Simulation summary

wurtzite BeO (#186), substitutional fluorine impurity at the oxygen site, N↑ − N↓ equivalent to 1 μB at q = -2 and 0 μB at q = -3, higher-lying local minimum at q = -2
functional: HSE06
remark: it has rearranged away from the named sites; one charge is never the lowest (negative U)
ε(3-/2-) − Ev: 8.23 eV
Ec − ε(3-/2-): 1.33 eV